With an optimally tuned hybrid (PBE-based), we obtain for InHg2NaO4 (space group C2/m) a tuned short-range exact-exchange admixture of 21.3 % and a spread of the Wannier function used for tuning of 0.99 Å².
Calculations on PdRb2Se2 (space group Immm) with an optimally tuned hybrid (PBE-based) yield a tuned short-range exact-exchange admixture of 30.2 % and a spread of the Wannier function used for tuning of 2.54 Å².
Calculations on Ba2OTe (space group P4/nmm) with an optimally tuned hybrid (PBE-based) yield a tuned short-range exact-exchange admixture of 41.1 % and a spread of the Wannier function used for tuning of 3.44 Å².
With an optimally tuned hybrid (PBE-based), we obtain for GaZn3NaO5 (space group P1) a tuned short-range exact-exchange admixture of 28.0 % and a spread of the Wannier function used for tuning of 0.94 Å².
With an optimally tuned hybrid (PBE-based), we obtain for α-TeO2 (space group P41212) a tuned short-range exact-exchange admixture of 22.8 % and a spread of the Wannier function used for tuning of 1.03 Å².
With an optimally tuned hybrid (PBE-based), we obtain for Zn2Se4O9 (space group C2) a tuned short-range exact-exchange admixture of 37.5 % and a spread of the Wannier function used for tuning of 3.51 Å².
With an optimally tuned hybrid (PBE-based), we obtain for Li5ReO6 (space group C2/m) a tuned short-range exact-exchange admixture of 22.3 % and a spread of the Wannier function used for tuning of 1.08 Å².
Calculations on La3CaON3 (space group R3m) with an optimally tuned hybrid (PBE-based) yield a tuned short-range exact-exchange admixture of 14.6 % and a spread of the Wannier function used for tuning of 2.46 Å².
With an optimally tuned hybrid (PBE-based), we obtain for Aurivillius-phase strontium bismuth tantalate (space group Cmc2_1) a tuned short-range exact-exchange admixture of 25.5 % and a spread of the Wannier function used for tuning of 1.26 Å².
Calculations on LiNbO3-type zinc metastannate (space group R3c) with an optimally tuned hybrid (PBE-based) yield a tuned short-range exact-exchange admixture of 24.5 % and a spread of the Wannier function used for tuning of 0.95 Å².
With an optimally tuned hybrid (PBE-based), we obtain for ZnMgSi2O6 (space group C2/c) a tuned short-range exact-exchange admixture of 35.2 % and a spread of the Wannier function used for tuning of 0.82 Å².
With an optimally tuned hybrid (PBE-based), we obtain for zinc phosphorus triselenide (space group P-31m) a tuned short-range exact-exchange admixture of 31.0 % and a spread of the Wannier function used for tuning of 2.33 Å².
With an optimally tuned hybrid (PBE-based), we obtain for AuNaBr2 (space group Pmmn) a tuned short-range exact-exchange admixture of 41.9 % and a spread of the Wannier function used for tuning of 2.36 Å².
Calculations on thallium indium disulfide (space group R-3m) with an optimally tuned hybrid (PBE-based) yield a tuned short-range exact-exchange admixture of 19.8 % and a spread of the Wannier function used for tuning of 2.90 Å².
With an optimally tuned hybrid (PBE-based), we obtain for PbLa3BiO8S3 (space group Cc) a tuned short-range exact-exchange admixture of 20.8 % and a spread of the Wannier function used for tuning of 2.35 Å².
Calculations on ZnK2GeSe4 (space group I-4) with an optimally tuned hybrid (PBE-based) yield a tuned short-range exact-exchange admixture of 34.1 % and a spread of the Wannier function used for tuning of 2.33 Å².
With an optimally tuned hybrid (PBE-based), we obtain for HfCa2O4 (space group Pbam) a tuned short-range exact-exchange admixture of 28.5 % and a spread of the Wannier function used for tuning of 1.15 Å².
Calculations on Sr3OI3Cl (space group P-1) with an optimally tuned hybrid (PBE-based) yield a tuned short-range exact-exchange admixture of 46.7 % and a spread of the Wannier function used for tuning of 2.47 Å².
Calculations on CdSbO2Br (space group P21/m) with an optimally tuned hybrid (PBE-based) yield a tuned short-range exact-exchange admixture of 37.7 % and a spread of the Wannier function used for tuning of 1.79 Å².
With an optimally tuned hybrid (PBE-based), we obtain for PbLaCuS3 (space group Cmcm) a tuned short-range exact-exchange admixture of 23.6 % and a spread of the Wannier function used for tuning of 0.80 Å².
Calculations on KSbBr2Cl2 (space group P2/c) with an optimally tuned hybrid (PBE-based) yield a tuned short-range exact-exchange admixture of 37.8 % and a spread of the Wannier function used for tuning of 1.73 Å².
Calculations on WSr3O4F4 (space group P-43m) with an optimally tuned hybrid (PBE-based) yield a tuned short-range exact-exchange admixture of 27.7 % and a spread of the Wannier function used for tuning of 4.19 Å².
Calculations on Al2Ga3SbAs4 (space group Cm) with an optimally tuned hybrid (PBE-based) yield a tuned short-range exact-exchange admixture of 26.1 % and a spread of the Wannier function used for tuning of 4.21 Å².
Calculations on PdK2P2 (space group Cmcm) with an optimally tuned hybrid (PBE-based) yield a tuned short-range exact-exchange admixture of 18.4 % and a spread of the Wannier function used for tuning of 3.31 Å².